Ag16Hg8MnSn7Se32 (Cm, monoclinic) by HSE06 => calculated energy band gap 0.0 eV